- Hf6CoSb2 in P-62m, element: Co: PBEsol, harmonic single-axis r.m.s. vibration amplitude of cobalt at 298 K calculated with the PBEsol functional 0.079 Å